hafnium cobalt germanide (HfCoGe) (P4/nmm, No. 129), Si_Ge defect, 1 in 8 by DFT-r2SCAN => substitutional energy -0.56 eV
Ag4Sn (I4/m), (110) surface, 9.2 Å film by DFT-PBEsol => electronic density of states near the Fermi level (within about 0.2 eV) 0.304 states/eV per atom
intermetallic RhNiCuGa (F-43m, No. 216), (110)-oriented surface, 10.2 Å film by EV93 => electronic density of states near the Fermi level (within about 0.2 eV) 0.659 states/eV per atom
rhombohedral BaBiO3 (R-3, No. 148), Se_O defect, 1 in 18 by DFT-HSE06 => substitutional energy 2.63 eV
intermetallic Ta4Ru3Al (P4/mmm, No. 123), (110)-oriented surface, 8.5 Å film by DFT-r2SCAN => surface energy σ 2.14 J/m^2
InGa5As3Sb3 (Pmm2, No. 25), Va_Sb^{×} defect (site 1 of 3), 24-atom cell, from the pure elements by DFT-r2SCAN => ΔEf 2.18 eV
titanium tin platinum sulfide (TiSnPtS6) (Cm, No. 8), Pt_i^{×} defect, 27-atom cell, from the pure elements by r2SCAN+rVV10 => ΔEf 1.06 eV
VWGeSi3 (P4mm), (110) surface, 11.3 Å film by DFT-r2SCAN => mean distance to the closest neighbouring atom 2.510 angstrom, separation of the film's two opposite outermost atomic planes 9.503 angstrom, minimum nearest-neighbour distance 2.378 angstrom
GeSi2 (I4_1/amd, No. 141) by DFT-HSE06 => calculated minimum direct energy gap 1.025 eV
3R-CuAlO2, Pd_Cu defect, 1 in 16 by DFT-HSE06 => calculated largest energy gap near the Fermi level 1.635 eV, calculated gap between the highest occupied and lowest unoccupied levels 1.301 eV, total spin magnetic moment of the cell 1 μB, largest on-site spin moment 0.421 μB
CdHg2SeTe2 (Cmc21), (100) surface, 6.7 Å film by HISS+SOC => calculated minimum direct energy gap 2.197 eV
Sr2ZnPAs (Cmc2_1, No. 36) by PET-OMat-S (machine-learned potential) => mean atomic volume 26.7 Å3/atom